DFT-PBEsol run on bare low-quartz SiO2(0001) closed by Si-O-Si bridges, band of the antisymmetric Si-C stretch of CH3 bonded to Si (mixed with the rock of CH3 bonded to Si; one mode per cell) at the reacting site after the step SiMe3(NMe2) → SiMe3* + NMe2*, 1.4 nm² cell (remark: such values missed their lab check in r2SCAN+rVV10; the product may have lower forms) finished: harmonic normal-mode frequency = 660 cm-1
rev-vdW-DF2 run on hydrogen-terminated diamond (111) surface with one H on each surface C, band of the antisymmetric Hf-N stretch of N bonded to two C and Hf (mixed with the torsion of CH3 bonded to N; skeletal bend at N bonded to two C and Hf; 2 modes per cell) at the reacting site after the step C-H* + Hf(NMe2)4 → C-Hf(NMe2)3* + HNMe2, 0.9 nm² cell (remark: the product may have lower forms; less sure, as it couples to atoms that were held) finished: harmonic freq. (intensity-weighted avg.) = 297 cm-1
r2SCAN+rVV10 run on otherwise H-covered Si(111), band of the bend of SiH bonded to three Si (4 modes per cell) beside the reacting site before the step SiHCl3(g) → SiHCl2* + Cl* (at two neighbouring top atoms (bare Si and bare Si)), 1.2 nm² cell finished: harmonic freq. (intensity-weighted avg.) = 629 cm-1, harmonic band position after H → D exchange = 469 cm-1
DFT (r2SCAN) run on zinc-blende GaAs (F-43m), Be on Ga's site next to Te on As's site, charge 0, C3v symmetry, local vibrational mode: the 2nd highest of 2 finished: mode frequency (harmonic) = 407 cm-1, vibrational wavenumber in the harmonic approximation using a cell with 64 sites and a single k point = 403 cm-1
HSE06 at r2SCAN's lattice run on zinc-blende CdTe (F-43m), P–Ag complex (P_Te–Ag_Cd), charge +2, Cs symmetry, local vibrational mode: the highest of 4, mainly a stretch of Ag-P (remark: the structure may be metastable in r2SCAN) finished: vibrational wavenumber in the harmonic approximation using a cell with 64 sites and a single k point = 321 cm-1
r2SCAN+rVV10 run on bare Ru(0001), band of the in-plane vibration of H bonded to three Ru (the lower in wavenumber of 2 such; 2 modes per cell) at the reacting site after the step SiH2* → SiH* + H* (earlier: SiH4 dissociates at its bond to H, then the fragment gives H to the face), 1.0 nm² cell (remark: such values missed their lab check in r2SCAN+rVV10; one H had left the Si atom beforehand, which the equation doesn't show; the product may have lower forms) finished: harmonic freq. (intensity-weighted avg.) = 752 cm-1, harmonic band position after H → D exchange = 532 cm-1
DFT-PBEsol run on bare anatase TiO2(101), band of the Mo-O stretch of O bonded to Mo and two Ti (one mode per cell) at the reacting site after the step MoO2Cl2 → MoO2Cl* + Cl*, 1.2 nm² cell (remark: such values missed their lab check in r2SCAN+rVV10; the product may have lower forms) finished: harmonic normal-mode frequency = 763 cm-1
DFT-PBEsol run on bare Ir(111), band of the symmetric Ir-Si stretch of Si bonded to two C and two Ir (mixed with the skeletal bend at Si bonded to two C and two Ir; one mode per cell) at the reacting site after the step SiMe3* → SiMe2* + Me* (earlier: SiMe3(NMe2) dissociates at its bond to NMe2), 1.0 nm² cell (remark: such values missed their lab check in r2SCAN+rVV10; the product may have lower forms) finished: harmonic normal-mode frequency = 334 cm-1
PBEsol at r2SCAN's lattice run on wurtzite GaN (P63mc), vacancy–P complex (V_N–P_N), charge +1, C1 symmetry, local vibrational mode: the 3rd highest of 3, mainly a stretch of Ga-P, in a phonon gap (remark: its lab check passed, but had no case like this) finished: mode frequency (harmonic) = 435 cm-1
r2SCAN+rVV10 run on amorphous HfO2 with 6.7 OH per nm², gain peak (mostly the O-H stretch of weakly hydrogen-bonded OH bonded to two Hf; the lower in wavenumber of 2 such) in the infrared difference spectrum (after less before, reacting groups only, field normal to the surface, 20 cm-1 line width) of the step O-H* + HfCl4 → O-HfCl3* + HCl, 1.2 nm² cell (remark: such values missed their lab check in r2SCAN+rVV10; one small patch, and a learned potential made the glass; the product may have lower forms) finished: harmonic normal-mode frequency = 3676 cm-1
DFT-PBEsol run on β-Si3N4(0001) with 6.0 NH2/nm² and 6.0 NH/nm², band of the symmetric N-H stretch of weakly hydrogen-bonded NH2 bonded to Hf and Si (2 modes per cell) at the reacting site after the step N-H* + N-Hf(NH2)3* → (N)2Hf(NH2)2* + NH3 (earlier: HfCl4 binds at N-H and loses Cl as HCl, then NH3 replaces the grafted group's Cl with NH2, releasing HCl (three times)), 1.5 nm² cell (remark: such values missed their lab check in r2SCAN+rVV10; the product may have lower forms) finished: harmonic freq. (intensity-weighted avg.) = 3293 cm-1
PBEsol at r2SCAN's lattice run on zincite (ZnO), Li–Al complex (Li_Zn–Al_Zn), charge 0, Cs symmetry, local vibrational mode: the 3rd highest of 10, mainly a stretch of O-Al (remark: its lab check passed, but had no case like this) finished: mode frequency (harmonic) = 644 cm-1